Compound	Case	Theory	Remark	Result
reaction Ir(acac)* + O* → Ir* + CH3C(O)2CHC(CH3)O* on Ir(100)	acac: acetylacetonate	harmonic transition-state theory on optB88-vdW//rev-vdW-DF2	the same calculation in rev-vdW-DF2 missed its lab check on barriers	log10 of the forward rate constant in s⁻¹ (200 °C, per site at unit coverages) -3.0; log10 of the forward rate constant in s⁻¹ (300 °C, per site at unit coverages) -0.1; log10 of the forward rate constant in s⁻¹ (400 °C, per site at unit coverages) 1.9; log10 of the backward rate constant in s⁻¹ (300 °C, per site at unit coverages) 5.1
the gas-phase protolysis SiH(N(CH3)2)3 + HI → SiI(N(CH3)2)3 + H2	-	transition-state theory with Eckart tunneling on ωB97M-V//ωB97X-D3(BJ)	this method missed its lab check on rates; a far lower saddle may exist	log10 of the reaction probability per collision (100 °C, high-pressure limit) -20.1; log10 of the reaction probability per collision (200 °C, high-pressure limit) -16.9; log10 of the reaction probability per collision (300 °C, high-pressure limit) -14.7; log10 of the reaction probability per collision (400 °C, high-pressure limit) -13.2